rhombohedral GaS (space group R-3m), isolated sheet, 1L nanosheet by PBE+D3(BJ) → electron affinity 3.8 eV